DFT results

| Formula | Symmetry | System | expt. | Theory | Remark | Theoretical band gap [eV] |
|---|---|---|---|---|---|---|
| MnGeF6 | P-1, #2 | - | - | HISS | - | 6.5 |
| Ga5N3As2 | R3m, #160 | (10-10) biaxial strain, ε∥ = +2%, ε⊥ = 0 | - | HSE06 | - | 0.0 |
| RhGaS | Pmn21, #31 | +2% axial strain in the [010] direction | - | HISS | - | 1.0 |
| Ti2W2C3 | I4/mmm, #139 | - | - | HSE06 | - | 0.0 |
| ZrOSe | P4/nmm, #129 | - | - | HSE06 | - | 1.3 |
| In2Ge2O7 | Fd-3m | - | In2Ge2O7 (C2/m): band gap 4.43 eV | rMGGAC | doubtful: the run may have ended in a false, metastable or unconverged electronic or spin state | 2.3 |
| NbIrSi | F-43m | - | - | PBEsol+DMFT | - | 0.5 |
| ScGaN2 | R-3m, #166 | +2.4% [11-20] uniaxial strain, lateral dimensions fixed | - | evGW0@r2SCAN | - | 2.7 |